Fe7Pd3 (space group C2/m, #12), spins alternating (010) planes / r2SCAN+rVV10 (remark: doubtful: it includes the strain energy of another functional's geometry) / energy difference E − E(FM start) 267.4 meV per Fe atom
magnesium metagermanate (MgGeO3) (space group Pbca, #61) / r2SCAN / hole effective mass (harmonic mean over directions) 6.339 mₑ
NiPt (space group Pmmn, #59), -2% uniaxial strain along [001] / CHGNet 0.3.0 (machine-learned potential) / atomic volume 13.3 Å3/atom
Cu2Pt3 (space group R-3m, #166) / PBEsol / atomic volume 13.8 Å3/atom